Simulation summary

ZnAg2GeS4 (I-42m) was studied in DFT-r2SCAN, where its formation energy per atom equals -0.47 eV atom⁻¹. In experiments on ZnAg2GeS4 (phase not stated), the formation enthalpy is -449.2 kJ/mol (298.15 K, from equilibrium with GeS, GeS2 and ZnS, extrapolated from about 500 K, EMF of galvanic cells).
InAuNi2 (P4/mmm) (using the Pd2AuIn cell parameters) was studied in DFT-PBEsol, where its net magnetic moment μ equals 0.00 μB/atom.